Simulation summary

With LDA, we obtain for InAu2Ca [P4/mmm] a density of states within about 0.2 eV of the Fermi level of 0.368 states/eV per atom and a mean Fermi velocity of 8.779 10⁵ m/s. Calculations on CdAs2PbO6 [R3] with r2SCAN yield a formation energy of -1.15 eV per atom. With r2SCAN+D3(BJ), we obtain for Ti3Se2S4 [C2/m] (at 1 GPa) a density of states within about 0.2 eV of the Fermi level of 0.130 states/eV per atom. Calculations on Zr2ScMg [Pmm2] with PBEsol yield a bulk modulus of 66 GPa. With r2SCAN, we obtain for MoZrN2 [P-6] (remark: doubtful) a resistivity from phonons at 300 K (in the basal plane) of 41.14 μΩ cm, a resistivity from phonons at 300 K (along c) of 65.53 μΩ cm, an electron-phonon coupling constant λ of 0.396 and an electrons' mean free path at 300 K of 8.981 nm. Calculations on ordered In0.5Ga0.5As [P3m1] with HSE06 yield a computed smallest direct gap of 0.502 eV. As measured, In0.5Ga0.5As (alloy, F-43m) has a band gap of 0.75 eV. With HSE06, we obtain for AgRhMg4 [P4/mmm] (at 1.5 GPa) a computed band gap of 0.00 eV. Calculations on CdSr2Se2F2 [P-4m2] with PET-MAD-S 1.6 (machine-learned potential) yield an elastic constant C44 of 31.49 GPa, a Poisson's ratio (Hill average) of 0.273, a longitudinal speed of sound in a polycrystal of 4.234 km/s, a transverse speed of sound in a polycrystal of 2.366 km/s and an elastic Debye temperature of 278.3 K. With r2SCAN+D3(BJ)-ATM, we obtain for Ti2CaSrN4 [P4mm] (remark: doubtful) an electron effective mass of 0.30 electron masses. With PBEsol, we obtain for AgCu [P-6m2] a bulk modulus of 135 GPa. With SCAN, we obtain for RhRuZr2 [Fm-3m] a computed band gap of 0.00 eV. With BLYP, we obtain for Ni3Mo [P63/mmc] a density of states within about 0.2 eV of the Fermi level of 1.057 states/eV per atom.